Simulation summary

formula	functional	remark	result
the gas-phase protolysis SiCl(NH2)3 + NH3 → Si(NH2)4 + HCl	ωB97M-V//ωB97X-D3(BJ)	-	reaction enthalpy ΔH_r (298 K) 41.0 kJ/mol; reaction Gibbs free energy (T = 100 °C, p = 1 bar) 50.1 kJ/mol; reaction Gibbs free energy (T = 200 °C, p = 1 bar) 52.3 kJ/mol; reaction Gibbs free energy (T = 300 °C, p = 1 bar) 54.3 kJ/mol; reaction Gibbs free energy (T = 400 °C, p = 1 bar) 56.2 kJ/mol
the gas-phase oxidative addition TaHCp2 + HCl → TaH2Cp2Cl	PBE0-D3(BJ)//ωB97X-D3(BJ)	the same calculation in ωB97M-V missed its lab check on transition metals' reaction enthalpies; strong spin-orbit coupling is left out; the path may end in a higher isomer of the product	reaction enthalpy ΔH_r (298 K) -190.0 kJ/mol
gas-phase ligand exchange between ReCl5 and AlI3 to form ReCl4I and AlClI2	PW6B95-D3(BJ)//ωB97X-D3(BJ)	not checked against measurements; strong spin-orbit coupling is left out	reaction enthalpy ΔH_r (298 K) -27.3 kJ/mol
gas-phase protolysis Ru(CH3)Cp(CO)2 + HCOOH → Ru(HCOO)Cp(CO)2 + CH4	PBE0-D3(BJ)//ωB97X-D3(BJ)	the same calculation in ωB97M-V missed its lab check on transition metals' reaction enthalpies	reaction enthalpy ΔH_r (298 K) -48.9 kJ/mol
gas-phase ligand exchange between TaH3Br2 and AlH3 to form TaH4Br and AlH2Br	ωB97M-V//ωB97X-D3(BJ)	not checked against measurements	reaction enthalpy ΔH_r (298 K) 37.4 kJ/mol; reaction Gibbs free energy (T = 100 °C, p = 1 bar) 30.4 kJ/mol; reaction Gibbs free energy (T = 200 °C, p = 1 bar) 28.2 kJ/mol; reaction Gibbs free energy (T = 300 °C, p = 1 bar) 25.8 kJ/mol; reaction Gibbs free energy (T = 400 °C, p = 1 bar) 23.3 kJ/mol
gas-phase ligand exchange between Mo(N(CH3)2)4 and Al(CH3)3 yielding Mo(N(CH3)2)3(CH3) and Al(N(CH3)2)(CH3)2	ωB97M-V//ωB97X-D3(BJ)	not checked against measurements; a ground state's spin is unsure	reaction enthalpy ΔH_r (298 K) 2.8 kJ/mol; reaction Gibbs free energy (T = 100 °C, p = 1 bar) -2.4 kJ/mol; reaction Gibbs free energy (T = 200 °C, p = 1 bar) -4.6 kJ/mol; reaction Gibbs free energy (T = 300 °C, p = 1 bar) -6.8 kJ/mol; reaction Gibbs free energy (T = 400 °C, p = 1 bar) -9.2 kJ/mol
formation of Ta(N(CH3)2)(CH3)2Cl2 and SiH3CH3 from Ta(CH3)3Cl2 and SiH3N(CH3)2 by gas-phase ligand exchange	CCSD(T)//ωB97X-D3(BJ)	not checked against measurements	reaction enthalpy ΔH_r (298 K) -82.9 kJ/mol
the gas-phase protolysis IrCl3 + N2H4 → Ir(NH2NH)Cl2 + HCl	CCSD(T)//ωB97X-D3(BJ)	the same calculation in ωB97M-V missed its lab check on transition metals' reaction enthalpies; strong spin-orbit coupling is left out	reaction enthalpy ΔH_r (298 K) -89.8 kJ/mol
gas-phase ligand exchange between MoOCl3 and SiH2Cl2 to form MoH(O)Cl2 and SiHCl3	PBE0-D3(BJ)//ωB97X-D3(BJ)	not checked against measurements	reaction enthalpy ΔH_r (298 K) -4.2 kJ/mol
homogeneous gas-phase protolytic reaction between HfH2I2 and H2 producing HfH3I and HI	CCSD(T)//ωB97X-D3(BJ)	the same calculation in ωB97M-V missed its lab check on transition metals' reaction enthalpies	reaction enthalpy ΔH_r (298 K) 197.0 kJ/mol
the gas-phase ligand exchange TaH3I2 + BH3 → TaH4I + BH2I	CCSD(T)//ωB97X-D3(BJ)	not checked against measurements	reaction enthalpy ΔH_r (298 K) 130.6 kJ/mol
gas-phase protolysis TaH3Cp2 + PH3 → TaH3(PH2)Cp + CpH	PW6B95-D3(BJ)//ωB97X-D3(BJ)	the same calculation in ωB97M-V missed its lab check on transition metals' reaction enthalpies	reaction enthalpy ΔH_r (298 K) 215.1 kJ/mol